First-principles data

Crystal, Space group, Case, Method, Remark, Result
reaction of adsorbed H2O with adsorbed Br to give adsorbed HBr and adsorbed OH on Mo(321) pre-covered with 6.3 Br atoms per nm², -, 1.11 nm² cell, harmonic transition-state theory on r²SCAN+rVV10//rev-vdW-DF2, the same calculation in rev-vdW-DF2 missed its lab check on clean surfaces' barriers; the saddle has no imaginary mode on a rigid slab; the saddle is mainly another motion than the bond's breaking, "log10(kf/s⁻¹) at 200 °C, per site at unit coverages 3.6; log10(kf/s⁻¹) at 300 °C, per site at unit coverages 5.1; log10(kf/s⁻¹) at 400 °C, per site at unit coverages 6.2; lg(k_rev/s⁻¹) at 300 °C, site-normalised, unit coverages 9.5"
amorphous SiO2 containing 1.4 free OH per nm², -, "ligand transfer O* + BF3 → O-BF2* + F*, which hands F to a top Si atom (originally bonded to 4 O), 1.45 nm² cell", RPBE//r²SCAN+rVV10, "not checked against measurements; one patch of a glass that a learned potential made; the site is in a strained three-membered ring; the surface is metastable, as it has a lower form", "pre-reaction adsorption energy, negative for a bound state 0.19 eV; energy of the product relative to the separated reactants -1.06 eV"
non-crystalline In–Ga–Zn oxide with [In]:[Ga]:[Zn] = 3:2:1, -, "Ga atom (bonded to 4 O; 3.26 Å from the defect) at an O vacancy with two H 2.1 and 4.1 Å away (charge +2; as one H on metal and a hydroxyl; the missing O was bonded to 1 In and 2 Ga; the metals nearest to the vacant site are Ga at 2.4 Å, In at 2.5 Å, Ga at 2.6 Å, In at 3.2 Å and In at 3.3 Å)", DFT-r2SCAN, "not checked against measurements; a learned potential made the glass; without the cell's charged background, about 0.2 eV higher per unit of positive charge; with the core hole its sign may differ", "ΔEB(Ga 1s, initial state) with respect to the pristine-film Ga average 0.55 eV; defect-induced initial-state shift in the Ga 1s binding energy of the same atom 0.30 eV"
RuSi, "Pm-3m, cubic", "Hf-for-Si substitution, rich limits set by the pure elements or spontaneous vacancies, ignoring other compounds", optB86b-vdW on r²SCAN geometries, not checked against measurements, "solution energy of Hf under Ru-rich conditions, relative to bulk Hf -0.75 eV; solution energy of Hf under Si-rich conditions, relative to bulk Hf -0.15 eV"
WC, "P-6m2, hexagonal", "bound Ar–vacancy pair, with the vacancy on the W site,", RPBE on rescaled r²SCAN geometries, "not checked against measurements; the small cell strains the interstitial, raising its energy", base-10 logarithm of the number of vacancies per host atom needed to bind half of the argon atoms at 100 °C -119.0; base-10 logarithm of the number of vacancies per host atom needed to bind half of the argon atoms at 400 °C -66.1; base-10 logarithm of the number of vacancies per host atom needed to bind half of the argon atoms at 800 °C -41.5
bare Ru(0001), -, "ordered monolayer of the phosphonic acid C6H2F5O3P (R-PO(OH)2 → RPO3H* + ½ H2, R = pentafluorophenyl), 3.17 molecules per nm², 2 per cell", r²SCAN+rVV10 on rev-vdW-DF2 geometries, this kind of calculation missed its lab check; such changes were mostly too negative, change in work function after coating (Δφ) -0.83 eV
one Co atom adsorbed on two Zn monolayers grown pseudomorphically on Cu(111), -, -, transition-state theory on RPBE with r²SCAN+rVV10's prefactor, "not checked against measurements; the added element's arrangement is assumed; the prefactor is assumed, and may be tenfold off", Γex per path for adatom exchange with a surface atom at 25 °C 2.2 s⁻¹; Γex per path for adatom exchange with a surface atom at 100 °C 570 s⁻¹; Γex per path for adatom exchange with a surface atom at 250 °C 320000 s⁻¹; Γex per path for adatom exchange with a surface atom at 400 °C 1.1e+07 s⁻¹
baddeleyite (ZrO2), -, "Ni-for-Zr substitution, charge -2, spin 1, about C1 symmetry, nucleus: O with 2 Zr at 2.01 to 2.09 Å and 1 Ni at 2.11 Å, 2.11 Å from the atom with the most spin", DD-PBE0 on HSE06 geometries, -, "Fermi contact hyperfine coupling a_iso of ¹⁷O -20.0 MHz; axial component of the ¹⁷O hyperfine tensor, (A∥ − A_iso)/2 -3.71 MHz; nuclear quadrupole coupling constant of ¹⁷O -1.82 MHz; local spin population from Voronoi analysis 0.036 electrons"
otherwise Cl-terminated Ge(001)-(2×1), -, "reaction C2H4(g) → C2H4* (addition to dangling bonds; one C atom bonds to each site) at the two atoms of one dimer (bare Ge and bare Ge), 2.56 nm² cell", RPBE//r²SCAN+rVV10, r2SCAN+rVV10 missed its lab check on barriers, Ea from the adsorbed state 0.23 eV; ETS − E(separated reactants) -0.09 eV; reverse reaction barrier 0.71 eV
4H-SiC, "P63mc, hexagonal", "Be-for-Si substitution next to an O interstitial, in its lowest form at each charge", DFT-HSE06, its two charges lie on unlike sites or axes; not checked against measurements, "(-1/-2) charge transition level above the VBM at -1.5% hydrostatic volume change 1.843 eV; (-1/-2) charge transition level above the VBM at +1.5% hydrostatic volume change 1.866 eV; defect level E(-1/-2) − Ev, (001) biaxial strain of +2% 2.007 eV; Fermi level above EV at which the stable charge state changes between -1 and -2, for the lowest-energy defect orientation at -1% strain under uniaxial stress along [100] 1.773 eV; Fermi level above EV at which the stable charge state changes between -1 and -2, for the lowest-energy defect orientation at +1% strain under uniaxial stress along [100] 1.888 eV"
zinc blende ZnS with Mg on 33.3% of the cation sites, -, "stress-free, one quasi-random Zn32Mg16S48 cell", r²SCAN+rVV10, -, effective CN of Zn 4.0; mean bond length around Zn 2.336 angstrom; effective CN of Mg 4.0; mean bond length around Mg 2.425 angstrom; effective CN of S 4.0; mean bond length around S 2.362 angstrom
amorphous Ga2O3, -, "Ga atom (bonded to 5 O; 3.95 Å from the defect) at interstitial H (charge -1; as a hydroxyl; nearest metals Ga at 2.4 Å, Ga at 2.5 Å, Ga at 2.7 Å, Ga at 3.3 Å and Ga at 3.3 Å)", HSE06 on r²SCAN geometries, such values missed their lab check; a learned potential made the glass; metals trap two of the electrons; includes a lasting rearrangement of the glass, C_Q(⁷¹Ga) -16.3 MHz
hexagonal GaN, -, "Au-for-Ga substitution, charge 0, spin 1, about Cs symmetry, nucleus: Ga with 4 N at 1.94 to 1.95 Å, 3.24 Å from the atom with the most spin, mean of 2 alike", r²SCAN on HSE06 geometries, the ground state is unsure; the isotropic part lacks core polarization; in a test radical the isotropic part was over 25% off the all-electron value, ⁶⁹Ga isotropic hyperfine coupling -27.9 MHz; dipolar hyperfine coupling T(⁶⁹Ga) (A∥ = A_iso + 2T) -0.44 MHz
ferroelectric NbLiO3, "R3c, rhombohedral", Cd-for-Nb substitution, r²SCAN with HSE06 band edges, a charge may not be stable; the host's gap is unsure; the carriers probably lie mostly on the host's atoms, (2+/3+) charge transition level above the VBM 0.97 eV; (2+/3+) charge transition level below the CBM 4.06 eV; (+/2+) charge transition level above the VBM 1.16 eV; (+/2+) charge transition level below the CBM 3.87 eV
the product complex of the gas-phase protolysis Pt(MeCp)(CH3)3 + CH3C(O)OH → Pt(CH3C(O)O)(CH3)3 + MeCpH, -, singlet; MeCpH: 1-methylcyclopentadiene, ωB97M-V//ωB97X-D3(BJ), not checked against measurements, ΔH_298 with respect to the isolated reactants -31.3 kJ mol⁻¹
beta-ZrF4 (-111), -, "reaction Zr* + 4 F* + 3 HCOOH(g) → Zr vacancy + ZrF(HCOO)3(g) + 3 HF(g) at a top Zr atom (originally bonded to 6 F), 1.80 nm² cell", ωB97M-V//r²SCAN+rVV10, r2SCAN+rVV10 missed its lab check on which materials etch, overall reaction energy per removed atom 3.20 eV
(0001) face of beta-Si3N4 bearing 6.0 NH2 and 6.0 NH species per square nanometre, -, "C atom (in a molecule with no bond to the surface; bonded to 3 H and Hf) of intact adsorbed Hf(MeCp)2Me(OMe), coverage 0.67 per nm²", r²SCAN ΔSCF on r²SCAN+rVV10 geometries, not checked against measurements, core-level C 1s binding-energy shift (relative to C bonded to 3 H and Hf in gaseous Hf(MeCp)2Me(OMe)) -0.92 eV; initial-state part of the C 1s shift (relative to C bonded to 3 H and Hf in gaseous Hf(MeCp)2Me(OMe)) -0.28 eV; final-state (screening) part of the C 1s shift (relative to C bonded to 3 H and Hf in gaseous Hf(MeCp)2Me(OMe)) -0.64 eV
Si2N2O, "Cmc21, orthorhombic", "Sb-for-Si substitution, net spin 1 μB at charge -2 and 0 μB at charge -3, in a metastable form at charge -2", DD-r²SCAN, one charge is never the lowest (negative U); the same atoms are lower as another defect; such values missed their lab check, "Eem for electron capture at q = -2 (vertical, if radiative) 0.45 eV; vertical absorption energy for exciting an electron from the defect at charge -3 to the conduction band 3.18 eV; vertical emission energy for radiative hole capture at charge state -3 4.87 eV; E_abs for hole photoemission to the valence band from q = -2 (vertical) 7.59 eV"
the aqueous cleavage of the Ge-Si bond of Ge(SiH3)(OH)2-SiH3 (a cluster model of SiGe) by water, -, "4 further explicit waters, in pure water, associative path", ωB97M-V/SMD//B3LYP-D4, this method missed its lab check, "electronic energy of the pre-reaction complex with respect to the separated reactants -48.8 kJ mol⁻¹; electronic energy of the first saddle point (Ge–O bond making with 2 H transfers) relative to the separated-reactant asymptote 32.7 kJ mol⁻¹; electronic energy ΔE of the first intermediate (an adduct) with the separated reactants as zero 24.2 kJ mol⁻¹; electronic energy of TS2 (Ge-Si bond cleavage) relative to the separated reactants 95.9 kJ mol⁻¹; Eel(INT2, bond cleaved, new group on the center) − Eel(separated reactants) 93.5 kJ mol⁻¹; electronic energy change from the separated reactants to transition state 3 (hydrogen transfer) 112.7 kJ mol⁻¹"
rs-AlN with 25 cation% Mg and 25 cation% Ge, -, "stress-free, one quasi-random Al24Mg12Ge12N48 cell", HSE06 on r²SCAN+rVV10 geometries, not checked against measurements, "valence-band maximum relative to that of the wurtzite phase, aligned at the anions -0.42 eV; conduction band edge position relative to the wurtzite conduction band edge, aligned at the anions 0.13 eV"
(111) face of bare aluminum, -, "ordered monolayer of the alkyne C12H5F17 (R-C≡CH → RCC* + ½ H2, R = 1H,1H,2H,2H-perfluorodecyl), 3.63 molecules per nm², 1 per cell", BEEF-vdW on rev-vdW-DF2 geometries, not checked against measurements; a thicker slab binds a little more weakly, reaction energy per molecule relative to the uncoated surface and gas-phase molecules (negative = favorable) -1.22 eV
wurtzite AlN, "P63mc, hexagonal", "Fe-for-Al substitution, charge 0, spin 5/2, about C3v symmetry, nucleus: Al with 4 N at 1.89 to 1.90 Å, 4.97 Å from the atom with the most spin", DD-PBE0 on HSE06 geometries, the isotropic part lacks core polarization, ²⁷Al Fermi contact coupling A_iso 0.29 MHz; ²⁷Al dipolar hyperfine coupling b (A∥ = a_iso + 2b) 0.20 MHz
"AlH(CH3) on CH3CH(CH3)O-covered, Al-terminated Al3Ti(110) (CH3CH(CH3)O coverage 3.6 nm⁻²)", -, 1.4 nm² cell, rev-vdW-DF2, "the layer rearranges into a higher form than its reference, and a lower one may exist", sum of net atomic Bader charges over the adsorbate -0.17 e; adsorption-induced work function change 0.20 eV; highest-frequency harmonic mode of the adsorbate 2991 1/cm
zircon-type HfSiO4, -, "Si-on-Hf antisite defect next to a Si-on-Hf antisite defect, charge +1, spin 1/2, about C1 symmetry, nucleus: Hf with 8 O at 2.11 to 2.28 Å, 4.55 Å from the atom with the most spin", DD-PBE0 on HSE06 geometries, -, local spin population from Voronoi analysis 0.000 electrons
bare α-Al2O3(0001), -, "C atom (in C11H10Co2O5; bonded to 3 H and C; one of 3 alike) of the adsorbed product of the step CCTBA → CO* + C11H10Co2O5* (CCTBA dissociates at its Co-C bond), coverage 0.73 per nm²", PBEsol ΔSCF on r²SCAN+rVV10 geometries, "its lab check passed, but had no case like this; the product may have lower forms", "C 1s core ionization energy (relative to the vacuum level of the surface with no adsorbate, calibrated using one experimental peak) 289.78 eV"
a-Ga-Zn-O (cation ratio Ga:Zn = 1:1), -, "Ga atom (bonded to 3 O and 1 H; to 4 O without the defect; 1.71 Å from the defect) at an O vacancy holding two H (charge +2; as one H on metal and a hydroxyl; the missing O was bonded to 2 Ga and 1 Zn; nearest metals Ga at 1.7 Å, Ga at 1.9 Å, Zn at 2.3 Å, Zn at 2.7 Å and Ga at 3.4 Å)", DFT-r2SCAN, such values missed their lab check; a learned potential made the glass, C_Q(⁷¹Ga) 32.5 MHz; ηQ 0.66
SiMe3Cl adsorbed on a free monolayer of MoSe2, -, "coverage 0.66 per nm², intact", ωB97M-V//r²SCAN+rVV10, not checked against measurements, "electronic adsorption energy ΔE_ads, exothermic negative -0.46 eV"
zincblende GaAs, -, "Si-for-Ga substitution, charge +1", HSE06 (partly with r²SCAN force constants) + T-matrix, not checked against measurements; the defect's scattering is probably a little low; a charged defect's resonance can depend on the cell's size, "lowest resonant phonon-scattering frequency, sharp or broad, from the scattering phase shifts 3.6 THz"
HCOOH* → HCO* + OH* on CO/Ir(211) (CO precoverage = 9.1 nm⁻²), -, 1.09 nm² cell, harmonic transition-state theory on r²SCAN+rVV10//rev-vdW-DF2, the same calculation in rev-vdW-DF2 missed its lab check on clean surfaces' barriers, "log10(kf/s⁻¹) at 200 °C 0.2; log10(kf/s⁻¹) at 300 °C 2.5; log10(kf/s⁻¹) at 400 °C 4.1; lg(k_rev/s⁻¹) at 300 °C, site-normalised, unit coverages 6.1; log10 γ (reaction probability per gas-phase collision with the surface, no blocking by the layer, 300 °C) -7.8"
gaseous InCl2(iPr-amd)⁻, -, "doublet, anion of: dichloro(N,N'-diisopropylacetamidinato)indium", ωB97X-D3(BJ), -, "highest chlorine atomic spin population (Hirshfeld) 0.13; Hirshfeld spin population on the N,N'-diisopropylacetamidinato ligand 0.15"
m-ZrO2(010) with TiN(001) top and bottom electrodes and 5.5 additional O atoms per nm², -, O atom (bonded to 3 Zr at 2.10 to 2.26 Å and 1 Y at 2.25 Å; bonded to the added Y; 4.5 Å into the monoclinic ZrO2(010) from the electrode's outer plane) at Y on Zr's site (2.9 Å into the monoclinic ZrO2(010) from the electrode's outer plane) in a stack, PBEsol ΔSCF on r²SCAN geometries, atoms' shifts narrowly missed their lab check; one small model of the interface, "XPS binding-energy shift of O 1s from the same atom's defect-free value -0.11 eV; O 1s chemical shift due to initial-state effects, relative to the same atom in the defect-free system -0.20 eV; final-state contribution to the O 1s core-level shift relative to the same atom without the defect 0.09 eV"
bulk PbF2, Fm-3m, etch reaction PbF2(s) + 2 H2(g) → PbH2(g) + 2 HF(g), RPBE//r²SCAN+rVV10, only r2SCAN+rVV10 has a lab check's verdict, overall reaction energy per removed atom 3.49 eV